Relaxed structures from a DFT study of interstitial Na at the Cd core of the 30° Shockley partial in CdTe (F-43m)

They can include metastable forms and reference structures, such as a clean host or a free molecule. Learned potentials proposed many of the starting structures, and made any amorphous part.

The defect in the dipole's cell (Cd288NaTe288, charge -3), relaxed in r2SCAN:
577
Lattice="24.8616 -22.7179 1.0841 23.4425 22.7179 -1.3517 0 0 18.5481" pbc="T T T"
Cd 33.178 11.871 -0.666
Cd 30.555 8.045 -0.561
Te 30.521 10.877 -0.558
Cd 17.092 11.742 -0.551
Te 27.89 7.087 -0.472
Cd 22.489 7.996 -0.462
Te 22.48 10.841 -0.49
Cd 25.156 11.8 -0.493
Te 17.135 14.6 -0.535
Te 25.175 14.64 -0.456
Cd 19.824 15.544 -0.456
Cd 27.851 15.613 -0.502
Te 19.893 18.394 -0.357
Te 27.899 18.447 -0.41
Cd 22.582 19.368 -0.348
Cd 25.515 0.469 -0.167
Cd 17.444 0.374 -0.066
Te 20.352 -4.254 0.125
Te 36.619 -4.152 0.119
Cd 23.012 -3.313 0.051
Cd 31.096 -3.325 0.094
Cd 36.614 -7.068 0.28
Cd 15.044 -3.251 0.346
Te 17.763 -8.041 0.35
Cd 12.416 -7.078 0.621
Te 9.736 -8.031 0.737
Te 12.398 -4.281 0.695
Cd 39.384 -3.495 0.729
Cd 7.134 -3.277 0.855
Te 47.64 -0.506 0.896
Te 39.612 -0.543 1.023
Te 7.235 -0.444 0.968
Cd 45.007 0.479 0.989
Cd 4.599 0.506 1.097
Te 4.869 3.339 1.335
Cd 7.591 4.26 1.339
Cd 39.967 4.39 1.348
Te 7.655 7.112 1.44
Te 39.926 7.195 1.423
Cd 10.373 7.987 1.548
Cd 37.263 0.823 1.629
Te 13.118 3.176 1.614
Te 37.257 3.563 1.641
Cd 34.535 8.132 1.619
Te 34.527 10.947 1.646
Cd 13.069 11.802 1.626
Te 15.763 7.032 1.726
Cd 15.777 4.167 1.777
Cd 31.945 4.286 1.816
Te 31.897 7.114 1.766
Cd 18.444 7.966 1.815
Cd 26.528 8.028 1.841
Te 18.448 10.822 1.776
Te 26.505 10.865 1.824
Cd 21.129 11.766 1.831
Cd 29.176 11.83 1.761
Te 29.183 14.661 1.808
Te 21.262 3.297 1.919
Te 29.308 3.299 1.935
Cd 23.929 4.237 1.942
Te 23.858 7.077 1.862
Te 21.164 14.614 1.864
Cd 23.844 15.577 1.871
Cd 26.585 19.4 1.921
Cd 13.597 0.307 1.988
Te 23.904 18.419 1.965
Te 34.88 -0.485 2.098
Cd 29.526 0.472 2.116
Te 18.863 -0.49 2.248
Te 26.872 -0.488 2.156
Cd 21.499 0.47 2.152
Te 24.377 -4.256 2.373
Te 32.514 -4.248 2.411
Cd 19.004 -3.313 2.449
Cd 27.049 -3.321 2.359
Te 21.726 -19.409 2.548
Cd 24.407 -18.44 2.463
Te 24.475 -15.602 2.541
Cd 27.161 -14.652 2.506
Te 27.18 -11.809 2.524
Cd 29.869 -10.876 2.534
Te 21.782 -8.027 2.544
Te 29.858 -8.027 2.483
Cd 24.455 -7.09 2.48
Cd 32.547 -7.107 2.538
Cd 35.214 -3.339 2.45
Cd 19.172 -14.618 2.636
Te 35.246 -11.863 2.612
Cd 21.82 -10.856 2.574
Te 37.942 -8.04 2.629
Te 16.367 -4.291 2.631
Te 19.145 -11.797 2.676
Cd 16.418 -7.102 2.677
Cd 13.771 -10.858 2.855
Te 13.751 -8.044 2.921
Cd 40.653 -7.198 2.873
Te 40.738 -4.331 3.025
Cd 11.123 -3.277 3.041
Cd 8.409 -7.072 3.061
Cd 43.445 -3.368 3.051
Te 8.44 -4.253 3.154
Te 11.188 -0.472 3.329
Te 43.601 -0.517 3.262
Cd 8.579 0.54 3.267
Te 3.289 -0.476 3.417
Cd 40.997 0.534 3.387
Cd 0.645 0.486 3.493
Te 8.948 3.348 3.665
Te 41.183 3.341 3.667
Cd 38.584 8.114 3.761
Cd 11.719 4.18 3.861
Te 11.702 7.046 3.89
Te 35.891 7.231 3.936
Cd 35.847 4.43 3.97
Cd 14.399 7.957 4.04
Te 14.407 10.83 3.96
Cd 33.175 11.883 3.968
Te 17.212 3.278 4.138
Te 19.821 7.06 4.146
Cd 30.54 8.063 4.081
Te 30.517 10.892 4.078
Cd 17.096 11.751 4.094
Cd 25.162 11.798 4.149
Te 17.134 14.608 4.115
Cd 27.857 15.61 4.138
Te 33.273 3.332 4.156
Cd 19.884 4.214 4.233
Cd 27.947 4.259 4.24
Te 27.881 7.092 4.162
Cd 22.498 7.998 4.183
Te 22.486 10.842 4.152
Te 25.181 14.637 4.184
Cd 19.822 15.554 4.182
Te 27.905 18.444 4.227
Te 25.293 3.299 4.273
Te 19.894 18.403 4.289
Cd 22.583 19.373 4.292
Cd 25.5 0.469 4.449
Cd 33.477 0.519 4.393
Te 14.903 -0.506 4.498
Te 22.853 -0.487 4.479
Te 30.858 -0.502 4.452
Cd 17.524 0.47 4.574
Cd 28.41 -18.438 4.747
Te 28.425 -4.259 4.683
Cd 23.019 -3.315 4.687
Cd 31.112 -3.337 4.718
Te 25.716 -19.398 4.78
Te 28.492 -15.594 4.823
Cd 31.192 -14.666 4.848
Cd 25.832 -10.871 4.842
Te 25.807 -8.032 4.801
Cd 28.489 -7.101 4.796
Te 20.362 -4.264 4.767
Te 36.623 -4.204 4.815
Cd 20.431 -18.433 4.876
Cd 23.146 -14.65 4.864
Te 23.152 -11.814 4.89
Te 31.215 -11.815 4.856
Cd 33.917 -10.908 4.933
Te 33.918 -8.041 4.864
Cd 20.429 -7.089 4.866
Cd 36.603 -7.082 4.944
Cd 15.025 -3.284 4.948
Te 20.467 -15.602 4.952
Cd 17.798 -10.865 5.005
Te 17.766 -8.046 4.991
Te 15.118 -11.787 5.167
Cd 12.42 -7.087 5.258
Cd 39.315 -3.368 5.307
Te 9.735 -8.02 5.374
Te 12.394 -4.28 5.355
Cd 7.142 -3.284 5.487
Te 47.586 -0.498 5.519
Te 7.26 -0.45 5.596
Te 39.582 -0.502 5.645
Cd 44.932 0.467 5.6
Cd 4.625 0.506 5.739
Cd 12.494 0.305 5.828
Te 4.885 3.338 5.976
Cd 7.611 4.253 5.999
Cd 39.943 4.368 6.019
Te 7.661 7.105 6.085
Te 39.918 7.178 6.07
Te 13.033 3.168 6.18
Cd 10.384 7.964 6.231
Cd 37.209 0.779 6.264
Te 37.234 3.533 6.27
Cd 34.522 8.151 6.257
Te 34.524 10.963 6.28
Cd 13.068 11.795 6.269
Cd 15.745 4.074 6.434
Te 15.738 6.969 6.367
Te 31.886 7.128 6.398
Te 18.442 10.798 6.413
Cd 29.179 11.824 6.411
Cd 31.916 4.303 6.467
Te 23.867 7.073 6.505
Cd 18.412 7.938 6.456
Cd 26.537 8.022 6.49
Te 26.509 10.859 6.466
Cd 21.12 11.758 6.468
Te 21.161 14.608 6.497
Te 29.181 14.656 6.451
Cd 23.84 15.575 6.506
Te 21.276 3.295 6.567
Te 29.286 3.298 6.564
Cd 23.943 4.233 6.595
Te 23.91 18.417 6.599
Cd 26.591 19.399 6.557
Te 34.83 -0.519 6.71
Cd 29.463 0.469 6.734
Te 26.823 -0.5 6.782
Cd 21.519 0.466 6.794
Te 18.881 -0.482 6.883
Te 24.374 -4.262 7.011
Cd 27.048 -3.33 6.993
Cd 24.39 -18.446 7.103
Cd 27.152 -14.657 7.142
Te 29.85 -8.035 7.12
Cd 24.449 -7.095 7.117
Te 32.494 -4.26 7.055
Cd 35.196 -3.37 7.121
Cd 18.988 -3.31 7.069
Te 21.709 -19.42 7.189
Te 24.467 -15.608 7.178
Te 27.174 -11.814 7.16
Cd 21.816 -10.862 7.214
Cd 29.862 -10.881 7.17
Te 21.776 -8.033 7.186
Cd 32.541 -7.115 7.173
Cd 19.161 -14.626 7.283
Te 35.249 -11.882 7.261
Te 19.141 -11.804 7.318
Te 37.946 -8.056 7.276
Cd 16.419 -7.085 7.308
Te 16.353 -4.279 7.261
Cd 13.771 -10.852 7.5
Cd 40.638 -7.146 7.505
Te 13.754 -8.038 7.562
Te 40.694 -4.287 7.611
Cd 8.407 -7.077 7.707
Cd 43.401 -3.36 7.685
Cd 11.086 -3.218 7.673
Te 8.427 -4.26 7.797
Te 43.578 -0.514 7.899
Cd 8.65 0.432 7.911
Te 3.277 -0.475 8.039
Cd 40.943 0.488 8.032
Cd 0.626 0.481 8.104
Te 11.239 -0.485 8.16
Te 8.932 3.284 8.316
Te 41.164 3.314 8.321
Cd 38.578 8.103 8.413
Cd 11.705 4.036 8.522
Te 11.711 6.949 8.544
Cd 35.837 4.442 8.607
Te 35.878 7.244 8.56
Te 14.402 10.816 8.599
Cd 33.179 11.871 8.618
Cd 14.381 7.945 8.665
Cd 30.553 8.046 8.742
Te 30.521 10.878 8.724
Cd 17.089 11.749 8.719
Te 17.131 14.606 8.728
Te 17.2 3.227 8.783
Te 33.253 3.34 8.774
Te 19.817 7.048 8.778
Te 27.891 7.081 8.809
Cd 22.493 7.993 8.818
Te 22.483 10.838 8.788
Cd 25.159 11.797 8.787
Te 25.178 14.637 8.821
Cd 19.817 15.556 8.812
Cd 27.854 15.61 8.776
Cd 33.385 0.524 8.948
Te 25.312 3.294 8.923
Cd 19.856 4.198 8.863
Cd 27.975 4.245 8.904
Te 19.89 18.403 8.905
Te 27.901 18.444 8.869
Cd 22.577 19.373 8.919
Te 14.866 -0.561 8.966
Te 22.862 -0.484 9.13
Te 30.778 -0.516 9.061
Cd 25.517 0.464 9.114
Cd 17.45 0.374 9.213
Te 28.412 -4.271 9.32
Cd 23.008 -3.316 9.32
Te 25.709 -19.403 9.414
Cd 28.403 -18.443 9.378
Te 25.8 -8.041 9.438
Cd 28.48 -7.11 9.432
Te 20.348 -4.257 9.397
Cd 31.098 -3.34 9.361
Cd 20.394 -18.448 9.515
Te 28.484 -15.599 9.458
Cd 23.138 -14.658 9.503
Cd 31.181 -14.666 9.48
Te 23.148 -11.822 9.528
Te 31.211 -11.816 9.491
Cd 25.827 -10.879 9.48
Te 33.918 -8.038 9.498
Cd 20.423 -7.082 9.505
Te 36.644 -4.209 9.458
Te 20.462 -15.614 9.591
Cd 17.794 -10.862 9.644
Cd 33.911 -10.897 9.56
Te 17.761 -8.042 9.626
Cd 36.606 -7.074 9.578
Cd 15.045 -3.251 9.623
Te 15.117 -11.793 9.805
Cd 12.417 -7.078 9.898
Cd 39.339 -3.263 9.914
Te 9.737 -8.03 10.014
Te 12.399 -4.281 9.972
Cd 7.137 -3.279 10.133
Te 47.597 -0.5 10.146
Te 7.236 -0.447 10.243
Cd 44.943 0.462 10.216
Te 39.435 -0.44 10.252
Cd 4.599 0.503 10.371
Te 4.872 3.335 10.611
Cd 7.592 4.257 10.615
Cd 39.84 4.321 10.656
Te 7.655 7.108 10.714
Te 39.913 7.147 10.708
Te 37.179 3.456 10.84
Cd 10.373 7.983 10.822
Te 13.119 3.176 10.889
Cd 34.541 8.12 10.914
Te 34.528 10.939 10.925
Cd 13.069 11.798 10.908
Te 15.763 7.032 11.001
Te 31.906 7.091 11.049
Te 18.448 10.825 11.046
Cd 29.179 11.826 11.047
Cd 15.778 4.167 11.051
Te 23.864 7.073 11.141
Cd 18.444 7.969 11.088
Cd 26.536 8.021 11.126
Te 26.508 10.86 11.102
Cd 21.127 11.773 11.102
Te 21.16 14.62 11.131
Te 29.184 14.658 11.087
Cd 23.839 15.583 11.141
Te 34.68 -0.569 11.206
Te 21.269 3.295 11.199
Te 29.331 3.29 11.223
Cd 23.938 4.232 11.228
Cd 31.989 4.254 11.16
Te 23.896 18.424 11.236
Cd 26.578 19.402 11.193
Cd 13.597 0.307 11.263
Te 26.867 -0.492 11.44
Cd 21.509 0.468 11.435
Cd 29.53 0.458 11.421
Te 18.871 -0.49 11.526
Te 24.365 -4.264 11.644
Cd 27.034 -3.326 11.62
Cd 24.379 -18.451 11.737
Te 32.47 -4.298 11.688
Cd 19.006 -3.314 11.724
Cd 35.155 -3.335 11.705
Cd 37.167 0.711 11.696
Te 21.701 -19.424 11.821
Te 24.464 -15.613 11.814
Cd 27.149 -14.665 11.781
Te 27.168 -11.823 11.799
Cd 21.81 -10.868 11.849
Cd 29.857 -10.897 11.809
Te 29.836 -8.053 11.757
Te 21.775 -8.038 11.818
Cd 24.447 -7.097 11.753
Cd 32.525 -7.142 11.808
Cd 19.145 -14.64 11.918
Te 35.247 -11.869 11.885
Te 37.945 -8.05 11.917
Te 16.369 -4.291 11.907
Te 19.137 -11.815 11.952
Cd 16.417 -7.103 11.954
Cd 13.769 -10.86 12.137
Cd 40.645 -7.168 12.124
Te 13.751 -8.045 12.198
Te 40.731 -4.31 12.181
Cd 8.411 -7.076 12.341
Cd 43.43 -3.353 12.312
Cd 11.124 -3.278 12.317
Te 8.441 -4.256 12.432
Te 43.606 -0.514 12.522
Cd 40.929 0.41 12.53
Cd 8.579 0.539 12.542
Te 11.188 -0.473 12.603
Te 3.271 -0.474 12.682
Cd 0.62 0.481 12.741
Te 8.948 3.347 12.941
Te 41.134 3.251 12.932
Cd 38.575 8.103 13.033
Cd 11.718 4.18 13.136
Cd 36.001 4.389 13.249
Te 11.701 7.046 13.165
Te 35.896 7.206 13.216
Te 14.409 10.828 13.239
Cd 14.399 7.956 13.315
Cd 33.181 11.87 13.251
Te 17.212 3.278 13.412
Te 33.375 3.28 13.436
Te 19.819 7.062 13.419
Te 27.895 7.082 13.442
Cd 30.561 8.044 13.367
Te 22.483 10.845 13.423
Te 30.523 10.877 13.358
Cd 17.095 11.76 13.36
Cd 25.159 11.801 13.421
Te 17.131 14.617 13.367
Cd 27.853 15.613 13.411
Cd 19.883 4.216 13.506
Cd 27.974 4.245 13.528
Cd 22.496 8.002 13.455
Te 25.177 14.641 13.456
Cd 19.819 15.559 13.45
Te 27.899 18.447 13.5
Cd 33.559 0.429 13.598
Te 25.312 3.296 13.556
Te 19.88 18.406 13.554
Cd 22.569 19.377 13.562
Cd 25.522 0.466 13.746
Te 14.903 -0.507 13.773
Te 22.869 -0.485 13.762
Te 30.881 -0.494 13.753
Cd 17.524 0.469 13.847
Te 25.709 -19.402 14.047
Cd 28.403 -18.441 14.018
Te 20.364 -4.265 14.042
Te 28.391 -4.271 13.952
Cd 23.021 -3.315 13.962
Cd 31.062 -3.325 13.955
Cd 20.348 -18.473 14.138
Te 28.491 -15.598 14.096
Cd 23.128 -14.667 14.137
Cd 31.191 -14.668 14.121
Te 31.219 -11.816 14.13
Cd 25.82 -10.882 14.116
Te 25.796 -8.043 14.075
Te 33.933 -8.04 14.13
Cd 20.429 -7.091 14.141
Cd 28.477 -7.111 14.066
Te 36.653 -4.148 14.075
Te 20.454 -15.634 14.221
Te 23.142 -11.829 14.164
Cd 33.924 -10.906 14.204
Cd 36.607 -7.026 14.203
Cd 15.026 -3.284 14.223
Cd 17.798 -10.869 14.279
Te 17.768 -8.049 14.266
Te 15.121 -11.794 14.442
Cd 37.306 0.777 14.35
Cd 12.418 -7.089 14.533
Cd 39.43 -3.369 14.493
Te 12.394 -4.281 14.63
Te 9.736 -8.029 14.651
Cd 7.137 -3.284 14.76
Te 47.594 -0.496 14.787
Te 7.25 -0.449 14.867
Cd 44.936 0.465 14.851
Te 39.828 -0.566 15.023
Cd 4.612 0.506 15.004
Cd 12.493 0.305 15.102
Te 4.881 3.338 15.246
Cd 7.608 4.254 15.272
Cd 39.872 4.329 15.251
Te 39.927 7.15 15.331
Te 7.661 7.107 15.36
Te 13.032 3.168 15.455
Cd 10.383 7.967 15.506
Cd 34.542 8.122 15.533
Cd 13.065 11.803 15.54
Te 37.251 3.396 15.582
Te 15.738 6.969 15.642
Te 34.529 10.94 15.56
Cd 15.743 4.074 15.707
Cd 31.995 4.247 15.711
Te 31.909 7.087 15.676
Cd 18.41 7.944 15.726
Te 18.439 10.804 15.682
Te 26.507 10.862 15.737
Cd 21.118 11.761 15.739
Cd 29.178 11.825 15.678
Te 29.179 14.656 15.722
Te 21.275 3.296 15.839
Te 29.334 3.297 15.849
Te 23.866 7.076 15.776
Cd 26.537 8.024 15.755
Te 21.156 14.611 15.767
Cd 23.836 15.579 15.777
Cd 26.583 19.402 15.829
Cd 23.941 4.236 15.862
Te 23.901 18.421 15.869
Te 35.01 -0.431 15.992
Cd 29.523 0.468 16.046
Te 26.869 -0.49 16.078
Cd 21.518 0.467 16.066
Cd 35.023 -3.292 16.237
Te 18.88 -0.483 16.157
Te 24.376 -4.259 16.289
Te 32.414 -4.29 16.307
Cd 18.99 -3.311 16.344
Cd 27.047 -3.322 16.269
Te 21.697 -19.42 16.442
Cd 24.376 -18.45 16.366
Te 24.465 -15.612 16.448
Cd 27.149 -14.661 16.414
Te 27.17 -11.818 16.433
Cd 29.858 -10.889 16.441
Te 29.843 -8.042 16.391
Cd 24.45 -7.093 16.392
Cd 32.539 -7.147 16.431
Cd 19.158 -14.637 16.546
Te 35.249 -11.877 16.537
Cd 21.815 -10.864 16.487
Te 21.778 -8.034 16.46
Te 37.948 -8.043 16.533
Te 16.355 -4.28 16.536
Te 19.143 -11.813 16.59
Cd 16.418 -7.087 16.581
Cd 13.77 -10.855 16.767
Te 13.754 -8.041 16.836
Cd 40.653 -7.178 16.777
Te 40.704 -4.318 16.885
Cd 11.083 -3.217 16.946
Cd 8.406 -7.077 16.978
Cd 43.41 -3.372 16.965
Te 8.425 -4.26 17.069
Na 37.727 -1.448 17.127
Te 43.705 -0.536 17.217
Cd 8.644 0.433 17.18
Te 3.278 -0.473 17.313
Cd 41.114 0.524 17.318
Te 11.232 -0.485 17.431
Cd 0.626 0.484 17.376
Te 8.93 3.285 17.588
Te 41.194 3.337 17.569
Cd 38.585 8.104 17.647
Cd 11.703 4.037 17.796
Cd 35.885 4.408 17.823
Te 11.71 6.951 17.818
Te 35.898 7.215 17.85
Cd 14.38 7.946 17.938
Te 14.402 10.819 17.868
Te 19.813 7.051 18.049
Te 17.197 3.227 18.055
Te 33.303 3.312 18.072
Cd 19.851 4.201 18.132
Te 14.861 -0.561 18.236
Cd 33.537 0.486 18.243
Te 25.31 3.299 18.189
Cd 27.971 4.253 18.15
Te 22.863 -0.482 18.402
Te 30.895 -0.495 18.37
Cd 28.402 -18.44 18.648
Te 28.417 -4.26 18.599
Te 25.707 -19.399 18.678
Te 28.487 -15.595 18.73
Te 25.809 -8.032 18.712
Cd 28.491 -7.102 18.707
Cd 20.428 -18.436 18.781
Cd 31.183 -14.658 18.754
Cd 23.151 -14.65 18.774
Te 23.155 -11.814 18.801
Te 31.216 -11.806 18.765
Cd 25.834 -10.871 18.754
Cd 33.915 -10.884 18.837
Te 33.924 -8.018 18.771
Cd 20.425 -7.08 18.778
Te 20.475 -15.604 18.86
Cd 17.796 -10.861 18.911
Te 15.12 -11.794 19.074
